First-principles data

According to r²SCAN+rVV10, Ca-doped wurtzite ZnO with Ca on 25% of cation sites ((0001) film at -3% biaxial strain, one quasi-random Zn36Ca12O48 cell) has an average bond length of O of 1.995 Å.